Simulation summary

When RbRu(NH3)6(ClO4)2Cl2 [R-3] is calculated with r²SCAN+rVV10, the volume is 10.2 Å³/atom.
When CaY3Mn4O12 [Pm] is calculated with r²SCAN+U, the incompressibility is 180 GPa.